BEEF-vdW on rescaled rev-vdW-DF2 geometries run on atomic fluorine occupying a subsurface interstice of nickel/silicon-terminated NiSi(111), axes b < a < c, the most weakly bound atom of an adsorbed layer of 10.4 F atoms/nm² (8 per cell), with the others left on the surface, most stable site up to 2.15 Å deep (remark: the same calculation in rev-vdW-DF2 missed its lab check on pure metals; metastable, as a structure with another adatom moved lies lower; reference state: metastable, as a structure with a displaced host atom lies lower) finished: energy relative to the adsorbed state F* = 3.12 eV